Al2SbP (P-4m2), 121Sb Mössbauer spectrum
functional: r²SCAN+rVV10
Sb isomer shift δ (vs. InSb): 1.72 mm/s
nuclear quadrupole coupling constant of antimony: -2.59 mm/s
zz component of the Sb electric-field-gradient tensor in its principal axis system: 5.90 ×10²¹ V/m²
(Vxx − Vyy)/Vzz at the Sb site: 0.00

Cs2NaSb (P63/mmc, #194), Sb-121 Mossbauer data
functional: r²SCAN+rVV10
Sb isomer shift δ (vs. InSb): 0.88 mm/s
nuclear quadrupole coupling constant of antimony: 1.46 mm/s
zz component of the Sb electric-field-gradient tensor in its principal axis system: -3.32 ×10²¹ V/m²
(Vxx − Vyy)/Vzz at the Sb site: 0.00

La3Cd2Sb3O14 (R-3m, #166), Sb-121 Mossbauer data
functional: r²SCAN
Sb isomer shift δ (vs. InSb): 7.92 mm/s
nuclear quadrupole coupling constant of antimony: 6.58 mm/s
zz component of the Sb electric-field-gradient tensor in its principal axis system: -15.0 ×10²¹ V/m²
(Vxx − Vyy)/Vzz at the Sb site: 0.04

Ni9Zn2Sb (P4/mmm, #123), Sb-121 Mossbauer data
functional: r²SCAN
Sb isomer shift δ (vs. InSb): 2.83 mm/s
nuclear quadrupole coupling constant of antimony: -1.78 mm/s
zz component of the Sb electric-field-gradient tensor in its principal axis system: 4.06 ×10²¹ V/m²
(Vxx − Vyy)/Vzz at the Sb site: 0.00